Task: estimate the rev-vdW-DF2 result for Al(CH3)2BrCl adspecies on the Al termination of Al3Ta(110).
Answer: nearest-neighbour Br_ads–Al_surf distance 2.60 Å, nearest-neighbour Cl_ads–Al_surf distance 2.42 Å, internal Al-Br bond length of the adsorbate 2.49 Å, length of the longest Al-C bond within the adsorbed species 1.96 Å and internal Al-Cl bond length of the adsorbate 2.32 Å

Task: estimate the r²SCAN+rVV10 result for HfBr4 on an amorphous Al2O3 film surface with [OH] = 7.2 nm⁻² (adsorbed without dissociation, 0.90/nm²) (remark: one small patch, and a learned potential made the glass; the surface is metastable, as it has a lower form; a bond of the surface opens).
Answer: shortest interfacial Br-Al bond, adsorbate Br to substrate Al 2.55 Å, shortest interfacial Hf-O bond, adsorbate Hf to substrate O 2.19 Å, d_min(H···Br) for O-H···Br hydrogen bonds donated by the surface 2.50 Å and largest-magnitude change in Br-Hf bond length on adsorption (signed) 0.271 Å

Task: estimate the RPBE result for Br2/NiAl(110), clean surface (coverage 1.08 per nm², reacted: split into 2 × Br (on Al and Ni), 1 Br-Br bond opened).
Answer: shortest interfacial Br-Al bond, adsorbate Br to substrate Al 2.56 Å

Task: estimate the rev-vdW-DF2 result for CH3Br adspecies on the Al termination of Al3Ti(110).
Answer: nearest-neighbour Br_ads–Al_surf distance 2.88 Å, length of the longest C-H bond within the adsorbed species 1.10 Å and internal C-Br bond length of the adsorbate 1.97 Å

Q: What does rev-vdW-DF2 give for Al(CH3)2BrCl adsorbed on Al-terminated γ-TiAl(110)?
A: The nearest-neighbour Br_ads–Al_surf distance is 2.58 Å, the nearest-neighbour Cl_ads–Al_surf distance is 2.41 Å, the internal Al-Br bond length of the adsorbate is 2.49 Å, the length of the longest Al-C bond within the adsorbed species is 1.96 Å and the internal Al-Cl bond length of the adsorbate is 2.32 Å.